Computed values

Crystal & Symmetry & System & Theory & Remark & Result \\
\hline
AgCuAuI₂Br₂ & Aem2 & - & r2SCAN & - & volume 30.6 Å³/atom \\
Ca2V3O8 & C2/m & -0.75% biaxial strain in the (001) plane & LDA & - & density of states within about 0.4 eV of the Fermi level 0.450 states/eV per atom; spin polarisation near the Fermi level 93.71 %; largest spin moment on one atom 1.069 μB \\
Ba₂HfFeO₆ & Fm3̄m & - & r2SCAN & doubtful & volume 13.3 Å³/atom \\
La₄CuO₇ & C2/m & uniaxial strain ∥ [100]: +0.8% & r2SCAN & - & density of states within about 0.4 eV of the Fermi level 0.063 states/eV per atom; energy relative to the unstrained cell 0.334 meV/atom; uniaxial stress, positive in tension 1.026 GPa \\
TiMnIrNi & P4₂/mmc & fixed TiMnIrRu cell & r2SCAN & - & elastic constant C44 99.70 GPa; largest spin moment on one atom 3.945 μB \\
ordered Ba₀.₅Sr₀.₅PtSn₃ & Amm2 & - & PBEsol & - & volume 26.1 Å³/atom \\
InSbSSe₂ & P3m1 & uniaxial strain ∥ [112̄0]: +1% & r2SCAN+D3(BJ) & - & mean transverse strain -0.319 % \\
BaMg₂Cd₃ & P4/mmm & - & HSE06 & - & volume 26.6 Å³/atom \\
Ca₂WInO₆ & Fm3̄m & 4 GPa & LAK & - & theoretical band gap 0.00 eV \\
Hf₂PdSi₂ & P4/mbm & - & PBEsol & - & volume 16.3 Å³/atom \\
PbZn4Se5 & I-4m2 & - & PET-MAD-S 1.6 (machine-learned potential) & - & volume 25.5 Å³/atom \\
W6Ru7 & R-3m & - & PBEsol & - & density 15.73 g/cm³; mean distance to the nearest neighbour 2.543 Å; lattice constant a 5.006 Å; lattice constant c 26.41 Å; mean distance from the Ru site to its first shell of neighbours 2.684 Å \\
LuIrAl & P-62m & - & HISS & - & theoretical band gap 0.00 eV \\
Sn2Pb3STe4 & C2/m & - & PBEsol & - & theoretical smallest direct gap 0.210 eV \\
MnGe2 & I4/mmm & - & r2SCAN & - & magnetic moment 0.96 μB/atom \\
Cu₄AgAl₅ & P4/mmm & fixed Cu₄NiAl₅ cell & PBEsol & - & mean distance to the nearest neighbour 2.522 Å; mean distance from the Ag site to its 8 nearest neighbours 2.683 Å \\